Computed values

kesterite-type Cu2MgSnSe4, Zn incorporated on the Cu sublattice, lattice site 2a (0 0 0), growth environment most favourable for its incorporation
functional: r2SCAN with HSE06 band edges
E_form at the VBM (q = +1): -0.29 eV
E_form at the VBM (q = 0): 0.66 eV

monoclinic K4(H2P2O7)2·H2O in C2/c, F incorporated on the O sublattice, Wyck. 4e, frac. coords 0 0.5 0.25, defect's lowest-energy growth limit
functional: r2SCAN with HSE06 band edges
formation energy with the Fermi level at midgap: 0.88 eV

tetragonal ZnBe3O4 in I-42m, (103) slab, outermost layer a half layer of Zn, subsurface O, from the bulk band edges
functional: DFT-HSE06
IP: 7.28 eV

triclinic Li2Ag4P6O18·2H2O in P-1, (101) slab, outermost layer H, subsurface a half layer of O, Li, AgH, O and O, from the bulk band edges
functional: DFT-HSE06
E_vac − E_CBM: 2.11 eV

baddeleyite (ZrO2), vacancy–Ti defect pair (V_Zr–Ti_Zr)
functional: PBE0
remark: the host may rearrange around Ti_Zr–v_Zr(-2); Ti_Zr–v_Zr can rearrange into a lower defect
(2-/4-) defect level above the top of the valence band: 2.39 eV

bixbyite Sc2O3, migration of the Cl interstitial, q=+1
functional: RPA+ on HSE06's orbitals
remark: In earlier runs, with structures that HSE06 relaxed itself, its barrier was 2.03 eV, so r2SCAN's may not suit this or the later methods; this method missed its lab check
three-dimensional diffusion barrier: 1.94 eV

hexagonal delafossite YCuO2, O interstitial
functional: r2SCAN with HSE06 band edges
remark: further charges may be stable
no. of unpaired electrons for defect charge 0: 2
no. of unpaired electrons for defect charge -1: 1
no. of unpaired electrons for defect charge -2: 0.00

triclinic Nb2S9 in P-1, Br incorporated on the S sublattice, atomic position 2i: 0.4, 0.09, 0.21
functional: r2SCAN+rVV10 with HSE06 band edges
zero-phonon line (ZPL) for electron capture at q = 0: 1.35 eV
relaxation energy for electron capture in charge state 0: 0.19 eV
mean energy of the phonons coupled to electron capture by a center of charge 0: 34 meV
lower limit on the Huang–Rhys factor for electron capture by a center of charge 0: 5.4
classical ΔE_b for nonradiative electron capture at charge 0: 1.84 eV
free-to-bound emission peak (radiative electron capture, initial q = 0): 1.17 eV

rhombohedral BaZr(BO3)2 in R-3, Si incorporated on the B sublattice, under the most favorable growth conditions for the defect
functional: r2SCAN with HSE06 band edges
E_form at the VBM (q = +1): -1.56 eV
E_form at the VBM (q = 0): 2.04 eV
E_form at the VBM (q = -1): 6.08 eV

BaLaBS4 in P21/m, (110) surface, ending in B over half a plane of S and S
functional: DFT-r2SCAN
calculated electronic band gap of the surface: 2.59 eV

Ba4Ta2O9 in P63/m, (10-10) surface, ending in 2 Ba (out of Ba2Ta2) over 2 O, O, O, 2 Ta (out of Ba2Ta2) and 2 O, from the bulk band edges
functional: DFT-HSE06
IP: 4.81 eV

orthorhombic Ba3Sb2O in Pbam, (100) slab, outermost layer Ba, subsurface Sb, from the bulk band edges
functional: r2SCAN+rVV10
E_vac − E_CBM: 1.84 eV

BaSbSe2F in P-1, (001) surface, ending in Se over Sb2Se
functional: r2SCAN+rVV10
cleavage energy: 21.2 meV/Å²
scalar surface stress ½ Tr f (positive if tensile): 0.2 N/m

theta-Al2O3, N–Ga defect pair (N_O–Ga_Al)
functional: DFT-HSE06
association energy (Ga_Al⁰ + N_O³⁺ -> (Ga_Al–N_O)³⁺, energy released on pairing): -0.63 eV
association energy (Ga_Al⁰ + N_O⁺ -> (Ga_Al–N_O)⁺, energy released on pairing): 0.29 eV
association energy (Ga_Al⁰ + N_O⁰ -> (Ga_Al–N_O)⁰, energy released on pairing): 0.26 eV
association energy (Ga_Al⁰ + N_O⁻ -> (Ga_Al–N_O)⁻, energy released on pairing): 0.31 eV

tetragonal BeSiP2 in I-42d, vacancy on the P sublattice, under the most favorable growth conditions for the defect
functional: r2SCAN with HSE06 band edges
E_form at the VBM (q = +1): 1.59 eV
E_form at the VBM (q = 0): 2.69 eV
E_form at the VBM (q = -1): 4.50 eV

RhIn2 in P4/mmm, (100) surface, ending in half a plane of In over RhIn
functional: DFT-r2SCAN
outward shift δz of outer In atoms with respect to mid-slab: -0.09 Å

trigonal Bi2Sn2Te5 in P-3m1
functional: r2SCAN+rVV10
monolayer electron affinity: 4.25 eV
layer thickness d (between outermost atomic centres): 14.89 Å
layer strain upon isolation from the bulk: -0.3 %
d_interlayer (bulk): 17.76 Å
nearest atom-pair distance across the interlayer gap: 3.88 Å

beta-Li3TaO4 in C2/c, (010) surface, ending in Li3O3 over TaO, from the bulk band edges
functional: DFT-r2SCAN
E_vac − E_CBM: 1.41 eV

3R-WS2 in R3m, W on the S site, lattice site 3a (0 0 0.42), growth environment most favourable for its incorporation
functional: r2SCAN+rVV10 with HSE06 band edges
remark: further charges may be stable
E_form at the VBM (q = +2): 4.91 eV
E_form at the VBM (q = +1): 4.48 eV
E_form at the VBM (q = 0): 5.05 eV
E_form at the VBM (q = -1): 6.50 eV

monoclinic Ga2O3, O–F defect pair (O_i–F_O)
functional: DFT-r2SCAN
remark: the host may rearrange around F_O–O_i(+1); F_O–O_i(-1) has rearranged away from the named sites
(+/-) defect level above the top of the valence band: 1.02 eV

monoclinic Zn2Si2As3P in C2, paired Si-on-Zn and Zn-on-Si antisites, charge: 0
functional: DFT-r2SCAN
formation energy of a close antisite pair: 1.17 eV

TiNiSi-type MnCoSi, migration of the Co interstitial, path: the easiest
functional: r2SCAN on a learned potential's paths
migration energy ΔE_m: 0.96 eV

monoclinic Y6Ge2Te3S in C2/m, (001) slab, outermost layer S, subsurface Y and, on the other side, outermost layer Y, subsurface Te, Y and Ge
functional: r2SCAN+rVV10
γ_avg: 1.12 J/m2
mean direction-averaged surface stress (tensile positive): 0.2 N/m

Mn2CoGe in Imm2, dilute Sb solute
functional: DFT-r2SCAN
remark: it replaces Ge; with a chemical potential of -0.23 eV for the replaced atom
solution energy E_sol (elemental solute reference): 0.65 eV

tetragonal MgCdSe2 in P-4m2, Mg on the Cd site, under the most favorable growth conditions for the defect
functional: r2SCAN+rVV10 with HSE06 band edges
formation energy with the Fermi level at midgap: 0.01 eV

rhombohedral CdZnSe2 in R3m, Se on the Zn site
functional: DD-RSH-CAM
(-/2-) defect level above the top of the valence band: 1.86 eV
(-/2-) defect level below the bottom of the conduction band: 0.39 eV

hexagonal HfMoP in P-62m, (11-20) slab, outermost layer 2 Mo, subsurface 3 P
functional: DFT-r2SCAN
work function Φ: 3.71 eV

calcite-type GaBO3 in R-3c, (01-12) surface, ending in half a plane of BO over O, from the bulk band edges
functional: DFT-r2SCAN
IP: 8.97 eV

YPt2B2C in I4/mmm
functional: DFT-r2SCAN
calculated fundamental gap including spin–orbit effects: 0.00 eV
observed: band gap 0 eV (LuNi2B2C type, a metal, no gap)

hexagonal CaCuAs in P6_3/mmc, Cu interstitial, under the most favorable growth conditions for the defect
functional: r2SCAN with HSE06 band edges
formation energy with the Fermi level at midgap: 2.27 eV

NbS2 in R3m, layer: kind 1 of 3
functional: r2SCAN+rVV10
monolayer electron affinity: 6.05 eV
layer thickness d (between outermost atomic centres): 3.12 Å
d_interlayer (bulk): 6.01 Å
nearest atom-pair distance across the interlayer gap: 3.46 Å

rhombohedral CsPrS2 in R-3m, N incorporated on the S sublattice
functional: r2SCAN+rVV10 with HSE06 band edges
remark: further charges may be stable
no. of unpaired electrons for defect charge +2: 1
no. of unpaired electrons for defect charge +1: 0.00
no. of unpaired electrons for defect charge -1: 0.00